r2SCAN+rVV10 run on (010) orthorhombic ordered GaSe0.5S0.5 surface (Pmn21) finished: E_vac − E_VBM = 6.28 eV
r2SCAN run on cubic Al16AgNi31Hf16 (I-43m) finished: net magnetization = 0.00 μ_B/atom
r2SCAN run on tetragonal Y3C4 (P4/mnc) finished: shear modulus = 75 GPa, Young modulus = 187 GPa
RPBE run on Ni2GeAs (P-6m2), slab: large finished: ΔE_C (RPBE) = 3.40 eV, E_ads of CH3 (RPBE) = 0.52 eV, ΔE_C* − ΔE_CH3* from RPBE = 2.88 eV
r2SCAN run on (411) tetragonal Pt8Ti surface (I4/mmm) finished: E_surf = 2.00 J/m^2
HSEsol run on orthorhombic Sn2Ge9Si2 (P2221) finished: theoretical E_g (direct) = 1.19 eV, theoretical E_g (with SOC) = 1.14 eV, mass per unit volume = 5.05 g/cm³, energy relative to competing phases = 49 meV atom⁻¹
r2SCAN run on orthorhombic Sn2Ir3Lu (Imma) finished: V/N = 19.6 A^3/atom
r2SCAN run on monoclinic MoSc2Si2 (C2/m) finished: mass per unit volume = 4.49 g/cm³, energy relative to competing phases = 83 meV atom⁻¹, cohesive energy = 5.28 eV per atom, total density of states (TDOS) at E_F = 0.30 per eV per atom
r2SCAN run on Lu3Co2Si3 (Cmcm) (remark: the magnetic order is undecided) finished: maximum local magnetic moment = 1.01 μ_B, volume magnetization μ_0M = 0.00 T, Fermi-level spin polarization magnitude = 0.00 %, energy gain of the FM state over the most stable alternative spin configuration = -5 meV per magnetic atom
r2SCAN run on tetragonal CoLaSb2 (P4/nmm) finished: mass per unit volume = 7.39 g/cm³, energy relative to competing phases = 85 meV atom⁻¹, cohesive energy = 4.17 eV per atom, total density of states (TDOS) at E_F = 0.42 per eV per atom
r2SCAN+rVV10 run on tetragonal BaCN2 finished: mass per unit volume = 4.59 g/cm³, energy relative to competing phases = -424 meV atom⁻¹, cohesive energy = 5.87 eV per atom; vs experiment: BaCN2 (orthorhombic, Pn21a or Pnma): density 3.11 g/cm³ (single crystal, X-ray density, X-ray diffraction)
r2SCAN run on orthorhombic AlPr12Ge8Si3 (Amm2) finished: V/N = 25.8 A^3/atom
r2SCAN+rVV10 run on NaLaSi2Te2O12 (P312) finished: E_form = -2.25 eV per atom
r2SCAN+rVV10 run on hexagonal Ir3Mo3Si (P63/m) finished: mass per unit volume = 14.70 g/cm³, energy relative to competing phases = 204 meV atom⁻¹, cohesive energy = 6.75 eV per atom, total density of states (TDOS) at E_F = 0.48 per eV per atom
r2SCAN+rVV10 run on orthorhombic NaO3 (Pcca) finished: maximum local magnetic moment = 0.30 μ_B, volume magnetization μ_0M = 0.00 T, energy gain of the FM state over the most stable alternative spin configuration = -1 meV per magnetic atom
RPBE run on Sc2BiSb (P4/mmm), slab: large finished: ΔE_H (RPBE) = 0.65 eV, E_ads of CO (RPBE) = -0.56 eV, ΔE_H* − ΔE_CO* from RPBE = 1.20 eV
r2SCAN+rVV10 run on rhombohedral In31MnAs31S (R3m) finished: E_form = -0.37 eV per atom
r2SCAN run on monoclinic Hf9N10 (C2/m) finished: shear modulus = 173 GPa, Young modulus = 423 GPa
r2SCAN run on Na14Li (I4/m) finished: mass per unit volume = 1.00 g/cm³, energy relative to competing phases = 7 meV atom⁻¹, cohesive energy = 1.10 eV per atom, total density of states (TDOS) at E_F = 0.42 per eV per atom
r2SCAN+rVV10 run on SrLa2GeTe2 (P-3m1) finished: bulk modulus K = 50 GPa
r2SCANh run on Cs2Pd3Se4 (Fmmm) finished: V/N = 29.4 A^3/atom
HSE06 run on LaY2TaO7 (Cmcm) finished: theoretical E_g (direct) = 5.39 eV, mass per unit volume = 6.75 g/cm³, energy relative to competing phases = 14 meV atom⁻¹
r2SCAN run on triclinic W8HgSr15O40 (P1) finished: shear modulus = 49 GPa, Young modulus = 123 GPa
HSE06+D3 run on monoclinic CdCl2·H2O (C2/m) finished: theoretical E_gap = 1.53 eV
HSE06 run on monoclinic SnTi7O16 (P21/m) finished: theoretical E_gap = 3.82 eV
RPA, on RPBE's structures run on (110) CsCl-type RuSi surface (Pm-3m), sites: 1 finished: H adsorption energy (RPA) = -0.12 eV
r2SCAN with spin-orbit coupling, by independent particles and with the shift to HSE06's gap, at 589 nm run on SbB3S6 (P-1), gap: HSE06, wavelength: 589, thickness: 500 finished: real part of the refractive index at 589 nm including spin-orbit effects (provided the direct gap exceeds the photon energy) = 2.40, refractive-index anisotropy Δn at 589 nm (when below the direct energy gap, including spin-orbit effects) = 0.608
the study of adsorption in BEEF-vdW (on RPBE's structures) run on (112) tetragonal Sn3Pt2Mg surface (I-42d), slab: large finished: σ_BEEF-vdW(ΔE_ads(O)) = 0.33 eV, BEEF-vdW ensemble standard deviation of the CO adsorption energy = 0.13 eV, Bayesian error estimate (BEEF-vdW) for the difference in oxygen and CO adsorption energies = 0.40 eV
r2SCAN run on orthorhombic Pt2LaSr (Amm2) finished: E_form = -1.07 eV per atom
r2SCAN+rVV10 run on trigonal ordered Na0.5Li0.5ScTe2 (P-3m1) finished: V/N = 27.1 A^3/atom
HSE06 (on a learned potential's structures, which DFT didn't relax again where its forces were small, with any size correction from that potential's own relaxations, and in HSE06's lattice) run on rhombohedral Al18Zn5O32 (R3m) finished: HSE06 migration barrier of interstitial Cu along the lowest-energy path = 2.68 eV
r2SCAN run on hexagonal CdTa36Si17C18 (P-6m2) finished: E_form = -0.55 eV per atom